DFT results

Formula & Space group & Case & Functional & Result \\
\hline
Ni₃ZnGaAl(001) slab & Amm2, orthorhombic & - & DFT-r2SCAN & adsorption energy of H by r2SCAN -0.59 eV; adsorption energy of CH3 by r2SCAN 0.64 eV; adsorption energy of H less that of CH3 by r2SCAN -1.23 eV \\
NiZr₂N₂Se₂(0001) slab & R-3m, rhombohedral & slab: large & DFT-r2SCAN & adsorption energy of H by r2SCAN 0.16 eV; adsorption energy of OH by r2SCAN -0.18 eV; adsorption energy of H less that of OH by r2SCAN 0.34 eV \\
Li₂₆YAu₂₇(110) slab & Pm-3m, cubic & slab: large & DFT-r2SCAN & adsorption energy of H by r2SCAN -0.15 eV; adsorption energy of S by r2SCAN -1.56 eV; adsorption energy of H less that of S by r2SCAN 1.41 eV \\
ThAu2InAl & P4/nmm & (112) surface & DFT-r2SCAN & adsorption energy of H by r2SCAN -0.52 eV; adsorption energy of NH2 by r2SCAN -1.60 eV; adsorption energy of H less that of NH2 by r2SCAN 1.09 eV \\
MgNi₆SnN₂(100) slab & Fm-3m, cubic & slab: large & DFT-r2SCAN & adsorption energy of H by r2SCAN -0.51 eV \\
TiMo₂In₂C₂(11-20) slab & P6₃/mmc, hexagonal & - & DFT-r2SCAN & adsorption energy of H by r2SCAN -0.81 eV \\
Tb₆ThSe₈(001) slab & Cmcm, orthorhombic & - & DFT-r2SCAN & adsorption energy of H by r2SCAN -0.35 eV \\
RhCdSn(001) slab & Amm2, orthorhombic & - & DFT-r2SCAN & adsorption energy of H by r2SCAN -0.16 eV; adsorption energy of S by r2SCAN -1.01 eV; adsorption energy of H less that of S by r2SCAN 0.85 eV \\